We ran LAK ΔSCF on r2SCAN geometries on a metal with a share of the trapped electrons at an O vacancy (charge 0) in low-density amorphous InGaZnO₄ (5.24 g/cm³) (remark: not checked against measurements; a learned potential made the glass; some sites aren't minima in HSE06; some sites include a lasting rearrangement of the glass) and found that its ΔBE(Zn 2p) relative to the Zn mean in the defect-free film (max of 15 Zn sites) is 0.72 eV, its 1σ scatter in ΔEB(Zn 2p) over 15 sites where the atom is Zn is 0.37 eV, its Zn 2p core-level shift (CLS) averaged over the 6 sites with 2 O as bonded neighbours and referenced to the mean Zn binding energy in the defect-free film is 0.35 eV and its Zn 2p core-level shift (CLS) averaged over the 8 sites with 3 O as bonded neighbours and referenced to the mean Zn binding energy in the defect-free film is -0.10 eV.